Simulation summary

## TiAuIn(110) slab (F-43m)
r2SCAN results
remark: may be polar
surface energy: 1.7 J/m²

## HfOS (R3m)
r2SCAN+rVV10 results
formation energy: -2.7 eV per atom

## Na₃AlNb₂O₆ (R-3m)
r2SCAN results
formation energy: -2.6 eV per atom

## VBrF2 (C2/m)
r2SCAN+U+rVV10 results
density: 3.89 g/cm³
energy above competing phases: 30 meV/atom

## Hf6Ga2O (Fm-3m)
r2SCAN results
net magnetic moment: 0.0 μB per atom

## antiperovskite Lu₃InN
r2SCAN results
resistivity at 300 K: 23 μΩ cm

## RbNaHgSnTe4 (C2)
r2SCAN results
formation energy: -0.6 eV per atom

## CdAs₂ (Pna2₁), temperature: 300
Boltzmann equation in PET-MAD, on a structure that the potential relaxed and DFT didn't results
mean lattice thermal conductivity at 300 K by the Boltzmann equation in a learned potential: 3.82 W/(m K)
lattice thermal conductivity in its best direction at 300 K by the Boltzmann equation in a learned potential: 4.07 W/(m K)
lattice thermal conductivity in its worst direction at 300 K by the Boltzmann equation in a learned potential: 3.58 W/(m K)
ratio of the best direction's lattice thermal conductivity to the worst's at 300 K by the Boltzmann equation in a learned potential: 1.14
mean lattice thermal conductivity with one isotope of each element at 300 K by the Boltzmann equation in a learned potential: 3.85 W/(m K)
mean width of the phonons, as a share of their frequency, at 300 K by the Boltzmann equation in a learned potential: 1.87 %

## Ni2HfTe2 (Pnma)
r2SCAN results
remark: the magnetic order is undecided
net magnetic moment: 0.0 μB per atom

## ZnGaON (R3m)
HSE06 results
complexity factor of the electrons in HSE06: 1
electron mass in HSE06, in the lightest direction: 0.21 mₑ
electron mass in HSE06, in the heaviest direction: 0.23 mₑ
assured complexity factor of the electrons in HSE06: 1
assured density-of-states mass of the electrons in HSE06: 0.22 mₑ
least vertical distance from the electrons' band to the next, near its edge, in HSE06, up to 5 eV: 4.05 eV

## Hf₂TiO₆ (Pbcn)
r2SCAN results
net magnetic moment: 0.0 μB per atom

## NiCu3Be4 (Im-3m), spin-orbit: if heavy
r2SCAN results
logarithmic mean energy of the phonons that couple: 26.5 meV
London penetration depth without defects in r2SCAN, with any correction for spin-orbit coupling: 27 nm
coherence length without defects in r2SCAN, with any correction for spin-orbit coupling: 7096 nm
product of λ and the phonons' mean square energy in r2SCAN, with any correction for spin-orbit coupling: 459 meV²

## Co₈Pt(100) slab (I4/mmm)
r2SCAN results
work function: 4.3 eV

## Mg₂PbAs₂ (P6₃/mmc)
HSE06 with spin-orbit coupling results
excess of the least direct gap over the band gap by HSE06 with spin-orbit coupling: 0.52 eV
narrowing of HSE06's band gap by spin-orbit coupling: 0.26 eV

## ordered LaScTe₀.₅Se₂.₅ (Amm2)
r2SCAN+D4 results
formation energy: -2.1 eV per atom

## TbCu₄Au (F-43m)
r2SCAN results
density: 11.50 g/cm³
energy above competing phases: -17 meV/atom
states at Fermi level: 0.53 per eV per atom